Calculated properties

According to GW (G₀W₀@LDA), β-cristobalite SiO2 (I-42d) (-4.5% biaxial strain in the (110) plane) has a calculated band gap Eg of 9.44 eV. In the lab, unstrained SiO2 (amorphous, fused silica) shows a band gap of 9.0 eV (298 K).

According to PET-OMat-S (machine-learned potential), tetragonal InGa2AlP4 (I-42m) has an average volume per atom of 22.1 Å3/atom.

According to PBEsol, cubic Li2S has a softest optical mode frequency at q = 0 (negative if unstable) of 335.1 cm⁻¹.

At the PBE level, tetragonal NaZnGe (P4/nmm) shows a calculated band gap Eg of 0.00 eV.